According to DFT-PBEsol, ordered Ge₁.₅SnSi₀.₅N₄ (Pm) has an E_mix (ref. Ge₃Si₃N₈ and Ge₃Sn₃N₈, both Pm) of 12.68 meV atom⁻¹.